Simulation summary

When Ca4BiSe2I [I4/mmm] is calculated with HLE16, the computed minimum direct energy gap is 1.657 eV. We ran PBEsol+DMFT on Nb2CuCS2 [P3m1] ((11-20) in-plane biaxial strain of -0.5%) and found that its highest long-lived on-site d-electron moment in the paramagnetic (PM) phase is 0.087 Bohr magnetons, its maximum instantaneous local moment of a d shell is 1.673 Bohr magnetons and its mass enhancement factor is 1.065. We ran DFT-r2SCAN on L12 TiAl3 (uniaxial [110] strain of +0.5%) and found that its V/N is 15.5 A^3/atom. We ran vdW-DF3-opt1 on ReAlPb [P4/nmm] and found that its density of states N(E) averaged over approximately E_F ± 0.2 eV is 0.623 states/eV per atom. We ran SevenNet-0 (machine-learned potential) on AgCdSeF [P4/nmm] and found that its lowest zone-center optical phonon frequency (negative if imaginary) is -50.01 cm⁻¹. When Sc9Hf2Zr [Immm] (uniaxial [010] strain of -2.25%) is calculated with SevenNet-0 (machine-learned potential), the elastic strain energy is 1.725 meV/atom and the uniaxial stress (+ tensile, − compressive) is -0.907 GPa. We ran DFT-r2SCAN on Sr2LaNbO6 [C2/m] and found that its computed minimum direct energy gap is 3.898 eV. When HgZnS2 [P3m1] is calculated with DFT-PBEsol, the E_f is -0.48 eV per atom.